First-principles data

* gas-phase reaction Ta(NEt)(OH)3 → Ta(NEt)(OH)2 + OH: PBE0-D3(BJ) length of the Ta-O bond to the dissociating ligand before dissociation 1.910 Å, summed Wiberg-Mayer bond order to the departing ligand 0.93, k_rel (relaxed force constant) of the bond undergoing dissociation 381 N/m, Bader charge of the leaving ligand in the reactant -0.63 e, ΔE_elec for dissociation into unrelaxed fragments 542 kJ mol⁻¹
* gas-phase reaction W(NEt2)5 → W(NEt2)4 + NEt2: a collision-limit estimate on ωB97M(2)//PBE0-D3(BJ) (remark: not checked against measurements) common logarithm of an upper bound on the high-pressure-limit rate constant in s⁻¹ at 200 °C 2.7, common logarithm of an upper bound on the high-pressure-limit rate constant in s⁻¹ at 300 °C 5.9, common logarithm of an upper bound on the high-pressure-limit rate constant in s⁻¹ at 400 °C 8.2
* bare Ru(0001), N atom (in C6H18N3Sn; bonded to 2 C and Sn) of reacted Sn(NMe2)4 (split into C6H18N3Sn (on Ru) and C2H6N (on Ru)), coverage 0.99 per nm²: r²SCAN on r²SCAN+rVV10 geometries (remark: other products may be lower) ground-state partial charge on N from Bader analysis -1.26 e
* Ti-alloyed polar Pca2₁ ZrO2 with Ti on 6.25% of cation sites, clamped to the polar phase's (111) plane at +3% biaxial strain, in its own lowest orientation, one quasi-random Zr30Ti2O64 cell: r²SCAN+rVV10 (remark: not checked against measurements; the best-oriented polar phase is strongly distorted) shortest lattice parameter of the pseudocubic cell 5.102 Å, median of the three pseudocubic lattice parameters 5.106 Å, longest edge of the pseudocubic cell 5.349 Å
* the reaction CoO(Cp)* → CoO* + (Cp)* on Co(0001): RPBE//rev-vdW-DF2 (remark: this method puts whole depositions too far uphill) ΔrE for separately adsorbed species 0.97 eV
* IrAl [Pm-3m, cubic], (110) APB, with a shift of 1/2[1-11], after sliding sideways from the ideal structure, under 3% compressive strain along the plane's normal, counting the work against that constant stress: RPBE on r²SCAN geometries (remark: the same calculation in r2SCAN missed its lab check) fault energy per unit area 705 mJ/m²
* gallium nitride, P(Ga), charge +2, C3v symmetry, local vibrational mode: the 2nd highest of 5, mainly a stretch of N-P, degenerate: PBEsol at r²SCAN's lattice wave number within the harmonic approximation 778 cm-1
* wurtzite AlN with Lu on 16.7% of the cation sites, stress-free, one quasi-random Al40Lu8N48 cell, uniform polarization reversal through the layered hexagonal structure: LDA (remark: not checked against measurements) polarization switching barrier 160.4 meV per formula unit, E_reversed − E_initial (dopants fixed in place) 2.6 meV per formula unit, spontaneous polarization Ps (half the switched charge along c) 122.6 μC/cm²
* trigonal yttrium oxyfluoride, As(i): HSE06 (remark: a lower state may be missing; the guest may have taken a host atom's site; an unsure finite-size correction; the host's gap may be too narrow; this method missed its lab check) charge-state transition level (+5/+3) referenced to the VBM 1.41 eV, charge-state transition level (+5/+3) under the CBM 5.22 eV
* low-density a-InGaZnO4 (ρ = 5.24 g/cm³), O atom (bonded to 1 Ga and 2 Zn at 1.87 to 1.91 Å), defect-free, quenched sample 4: HSE06 on r²SCAN geometries (remark: such values missed their lab check; a learned potential made the glass) ¹⁷O quadrupole coupling C_Q (eQV_zz/h) 5.14 MHz
* Ni(111) with adsorbed HfCl4 and no other surface species or termination layer, coverage 1.20 per nm², intact: r²SCAN+rVV10 (remark: this method missed its lab check) ΔE_ads (negative means binding) -2.33 eV
* Ti–ligand bond scission in Ti(CH3CH(CH2)CH3)Br3* giving TiBr3* + CH3CH(CH2)CH3* over Al-terminated Al3Ti(110): optB88-vdW//rev-vdW-DF2 (remark: this method puts whole depositions too far uphill; the program warned about an electronic state) ΔrE for separately adsorbed species 0.12 eV
* polar orthorhombic (Pca21) Hf0.5Zr0.5O2 with Nb on 6.25% of the cation sites and N on 3.12% of the anion sites, stress-free, one quasi-random Hf15Zr15Nb2O62N2 cell, single domain, axis 1 the long one and 3 along the polarization as counted from fluorite: HSE06 (remark: not checked against measurements) elastic constant C11 346 GPa, elastic constant C22 410 GPa, elastic constant C33 409 GPa, elastic constant C23 131 GPa, elastic constant C13 96 GPa, elastic constant C12 127 GPa
* W(NtBu)2(NMe2)2 adsorbed on bare Si(100), with buckled dimers (p(2×2)), coverage 0.42 per nm², intact: r²SCAN+rVV10 (remark: the gap nearly closes, so it's sensitive to the cell and method) shortest W-Si bond length between adsorbate and surface 2.66 Å, shortest N-Si bond length between adsorbate and surface 1.76 Å, largest-magnitude change in W-N bond length on adsorption (signed) 0.299 Å, largest-magnitude change in C-N bond length on adsorption (signed) 0.058 Å, largest-magnitude change in C-H bond length on adsorption (signed) -0.011 Å
* bridged organosilica glass (SiCOH) with 25% CH2 and 75% O bridges (simulated as Si32C16O48H32), one NO molecule, at one cell's lowest site, centred 3.08 Å from the nearest atom of the undisturbed glass, closest contact N to O 2.88 Å, at rest: r²SCAN+rVV10 (remark: the glass is a bond-switching model; the search can miss sites where the gas takes an electron or reacts) net AIM charge on the molecule -0.01 e, spin moment on the molecule normalized to the free-molecule value 0.99, molecular bond length 1.167 Å, maximum atomic displacement of the glass 0.03 Å, strain energy stored in the glass 0.00 eV
* gas-phase reaction TaCl(NMe2)4 → TaCl(NMe2)3 + NMe2: a collision-limit estimate on r²SCAN-D4//PBE0-D3(BJ) (remark: not checked against measurements) common logarithm of an upper bound on the high-pressure-limit rate constant in s⁻¹ at 200 °C -10.5, common logarithm of an upper bound on the high-pressure-limit rate constant in s⁻¹ at 300 °C -5.2, common logarithm of an upper bound on the high-pressure-limit rate constant in s⁻¹ at 400 °C -1.5
* reaction CF3CH=CF2(g) → CF2CHCF2(g) + F(g), parent molecule: 1,1,3,3,3-pentafluoropropene: PBE0-D3(BJ)//ωB97X-D3(BJ) (remark: not checked against measurements) bond dissociation energy (BDE) at 0 K 4.79 eV
* ScPtP [Pnma, orthorhombic], r2SCAN structure, axes b < a < c: LAK + Boltzmann transport with a constant mean free path (remark: the same calculation in r2SCAN missed its lab check; its Fermi surface is small, so slight doping could change this greatly) ordinary low-field Hall coefficient RH for B ∥ a at 295 K (negative for electrons) 59.4 ×10⁻¹⁰ m³/C, ordinary Hall coefficient R0 at 295 K in a weak field parallel to b (negative for electron-like carriers) 38.8 ×10⁻¹⁰ m³/C, ordinary part of the weak-field Hall coefficient at 295 K for H//c (RH < 0 if electron-like) -40.3 ×10⁻¹⁰ m³/C, direction-averaged initial slope dρ_H/dB of the ordinary Hall resistivity at 295 K (negative if electron-like) 19.3 ×10⁻¹⁰ m³/C
* SnMe4 adsorbed on bare Cu(111), coverage 1.14 per nm², intact: r²SCAN+rVV10 Bader charge on the adsorbate (net, positive for electron loss) -0.05 e, Δφ upon adsorption -0.50 eV
* bulk MgO [Fm-3m], etch reaction MgO(s) + 2 HCl(g) + CO(g) → MgCl2(CO)(g) + H2O(g): ωB97M-V//r²SCAN+rVV10 (remark: only r2SCAN+rVV10 has a lab check's verdict) ΔE_rxn per atom removed (overall reaction) 1.07 eV
* oxygen vacancy in amorphous In–Zn–O (In:Zn = 1:5), 150-atom sample no. 4: r²SCAN (remark: a learned potential made the glass; not checked against measurements) average site energy over all O sites, referenced to the lowest-energy configuration found, q = +2, local relaxation only 1.51 eV, width (σ) of the energy distribution over all O sites, q = +2, each only locally relaxed 0.60 eV
* polar orthorhombic Pca2₁ ZrO2 with Y on an Zr site paired with a vacant O site at the 180° domain wall on (100), with the tetragonal pattern reversed and the polar layers in register, charge +1, defect at (0, 0, 0) and (-0.25, -0.25, 0.25) of the non-polar parent's cell, 3-fold O site, one defect per 51 Å² of wall: LDA on r²SCAN+rVV10 geometries (remark: not checked against measurements; the wall slides freely from some places; the wall is held partway through a step, so it depends on the defects' spacing; uncorrected for its images' field, which can attract the wall) defect–domain-wall binding energy (positive = attractive) 0.958 eV
* HfSiO4 [I41/amd], N on O's site next to interstitial H, charge -1, spin 1/2, about C1 symmetry, nucleus: Hf with 8 O at 2.18 to 2.31 Å, with the most spin: HSE06 (remark: this charge is never the stable one) N↑ − N↓ in the atom's Voronoi cell 0.645 electrons, Ns↑ − Ns↓ in the atom's PAW sphere 0.002 electrons, net p-electron spin within the atom's projector augmented-wave sphere 0.004 electrons, atomic d spin population ρd (PAW sphere) 0.630 electrons
* PO(OMe)3 adsorbed on hydroxylated α-Al2O3(0001), with 15.3 bridging OH per nm², coverage 0.73 per nm², intact: rev-vdW-DF2//r²SCAN+rVV10 (remark: not checked against measurements) ΔE_ads (negative means binding) -0.73 eV
* amorphous SiO2 with 4.1 OH per nm², reaction MeSO3H → O3SMe* + H* (by O-H scission, opening one of the surface's Si-O bonds; MeSO3H = methanesulfonic acid), 1.45 nm² cell: rev-vdW-DF2//r²SCAN+rVV10 (remark: r2SCAN+rVV10 missed its lab check on barriers; a lower path may exist; one patch of a glass that a learned potential made; the slab has a lower form) surface reaction barrier starting from the adsorbed state 1.20 eV, energy of the transition state with respect to the separated reactants 0.04 eV
* wurtzite AlN with Mg on 8.33% of the cation sites and Ti on 8.33% of the cation sites, (0001) film at +2% biaxial strain, one quasi-random Al40Mg4Ti4N48 cell: LDA (remark: not checked against measurements) piezoelectrically stiffened longitudinal sound velocity along the c axis 9.45 km s⁻¹
* gas-phase dissociative attachment (e + GeCl2(NH2) → NH2 + GeCl2⁻): CCSD(T)//ωB97X-D3(BJ) (remark: not checked against measurements) Eth (thermochemical, 0 K) 0.19 eV
* vacant O site near the boundary between non-crystalline HfO2 and non-crystalline InGa3Zn2O8, 1.0 Å into the amorphous HfO2 from interface 1, total charge +1, reaction: H in the O vacancy → the vacancy + H on a nearby anion: r²SCAN + harmonic transition-state theory (remark: one path at one site in one model; the products have a lower arrangement; only H's modes are counted; no tunnelling; not checked against measurements) kH/kD for the reverse reaction at 125 °C 4.6, kH/kD for the reverse reaction at 400 °C 2.6
* O dangling bond (back-bonded to two Hf atoms) with added H near the amorphous HfO2/monolayer WSe2 interface, 1.5 Å into the amorphous HfO2 from interface 1: r²SCAN+rVV10 (remark: one site in one model; this method missed its lab check) bond length O-H (q = 0) 0.969 Å, harmonic O-H bond-stretching frequency, q = 0 3609 cm-1, anharmonic oxygen-hydrogen stretching wavenumber, charge 0 3370 cm-1, harmonic ω(O-D) at charge state 0 2628 cm-1, anharmonic O–D stretching-mode wavenumber (q = 0) 2501 cm-1
* gas-phase dissociative electron attachment e⁻ + MoCl2(OMe) → MoCl2 + OCH3⁻: B2GP-PLYP-D3(BJ)//ωB97X-D3(BJ) (remark: not checked against measurements) Eth (thermochemical, 0 K) 2.47 eV
* amorphous In-Zn mixed oxide with a molar In-to-Zn ratio of 1:1, O atom (bonded to 2 In and 2 Zn; 3.82 Å from the defect) at interstitial H (charge +1; as a hydroxyl; nearest metals Zn at 2.5 Å, Zn at 2.6 Å, Zn at 2.6 Å, Zn at 2.7 Å and Zn at 2.7 Å): r²SCAN (remark: such values missed their lab check; a learned potential made the glass; the structure isn't a minimum in HSE06; includes a lasting rearrangement of the glass) ¹⁷O quadrupole coupling C_Q (eQV_zz/h) -1.95 MHz, quadrupolar asymmetry 0.81
* Ca and Sn co-doped wurtzite GaN (25% and 25% of cation sites, respectively), stress-free, one quasi-random Ga24Ca12Sn12N48 cell: LDA (remark: not checked against measurements) a-axis length 3.383 Å, c 5.371 Å